First-principles data

| compound | space group | case | expt. | method | remark | result |
|---|---|---|---|---|---|---|
| La2Ti2O7 pyrochlore | - | +1% biaxial strain in the (001) plane | - | PET-OMAD-S (machine-learned potential) | - | total energy per atom referenced to zero strain 2.065 meV/atom; avg. in-plane stress (+ = tension) 2.240 GPa |
| tetragonal ordered SrHf0.5Zr0.5O3 | I4/m | +1.6% biaxial strain in the (001) plane, other dimensions held | - | LDA | - | average electron effective mass 0.62 m₀ |
| LuMnCo | Imma | - | - | SevenNet-0 (machine-learned potential) | not the ground state | isotropic shear modulus μ (Hill approximation) 22.00 GPa; Young's modulus (Voigt–Reuss–Hill average) 60.72 GPa |
| trigonal titanium tungsten aluminum carbide Ti2W2AlC3 | P3m1 | +1.5% biaxial strain in the (0001) plane | - | r2SCAN | - | V/N 12.2 Å³ per atom |
| monoclinic As1 Fe1 Os1 Sb3 | Pm | -1.5% uniaxial strain along [010] | - | PBE | - | uniaxial stress (tension positive) -2.632 GPa |
| monoclinic ordered MoS0.5SeTe0.5 | P2_1/m | -1.2% biaxial strain in the (001) plane | - | HSE06@PBE | - | calculated E_g (direct) 1.655 eV |
| NbS2 | - | sheet, +3% biaxial strain in its plane | - | PBE | - | lowest optical phonon frequency at Γ (imaginary shown as negative) 185.2 cm⁻¹ |
| orthorhombic Fe-Co-Pt compound FeCo2Pt | Pmm2 | - | - | LDA | - | magnetic moment per atom 1.52 Bohr magnetons per atom |
| Ga3As2Sb | I-4m2 | - | - | PBE | - | V/N 25.8 Å³ per atom |
| TiTaAl6 | Cmmm | +1.5% biaxial strain in the (010) plane | - | PBE | - | mean density of states in a window of roughly ±0.2 eV centred on E_F 0.325 states/eV per atom; total energy per atom referenced to zero strain 6.124 meV/atom; avg. in-plane stress (+ = tension) 4.059 GPa |
| Mo1 Se1 Te3 V1 | - | 2D sheet, +1.2% biaxial strain in its plane | - | PBE | doubtful | work function φ 5.09 eV |
| rock-salt HfN | Fm-3m | -0.8% biaxial strain in the (001) plane | - | r2SCAN | - | mean density of states in a window of roughly ±0.2 eV centred on E_F 0.293 states/eV per atom; mean Fermi speed 11.20 10⁵ m/s; total energy per atom referenced to zero strain 3.219 meV/atom; avg. in-plane stress (+ = tension) -5.714 GPa |
| orthorhombic C1 Hf1 N2 Nb2 | Imm2 | -2.4% uniaxial strain along [010] | - | PBEsol | - | mean density of states in a window of roughly ±0.2 eV centred on E_F 0.286 states/eV per atom; total energy per atom referenced to zero strain 14.56 meV/atom; uniaxial stress (tension positive) -18.50 GPa |
| 1T-TiSe2 | - | -2% biaxial strain in the (0001) plane | - | LDA | doubtful: the average over energy may be far from the value at the Fermi level itself, and can even change the other way | mean density of states in a window of roughly ±0.2 eV centred on E_F 0.344 states/eV per atom |
| HfSiO4 | P-4m2 | at 5 GPa | HfSiO4 (amorphous) at ambient pressure: band gap = 6.0 eV | PBE0@PBE | - | calculated electronic band gap 4.75 eV |
| CrNbN2 | P4/mmm | spins ferromagnetic | - | LDA | - | magnetic moment per atom 0.53 Bohr magnetons per atom |